The (331) surface of rock-salt HgO [Fm-3m] was studied in r²SCAN+rVV10 (remark: perhaps lowered by a distortion), where its surface energy γ equals 0.52 J/m2.
Within DFT (r2SCAN), the (100) surface of ErOsIr [Imma] is found to have a surface energy γ of 2.36 J/m2.
In the lab, GaAs (F-43m) shows a surface energy of 0.87 J/m² ((110) face, fracture energy, fracture experiments). Within DFT (r2SCAN), the (311) gallium(III) arsenide surface is found to have a surface energy γ of 0.90 J/m2.
The (131) surface of Ti3P [Cmcm] was studied in DFT (PBEsol), where its surface energy γ equals 2.25 J/m2.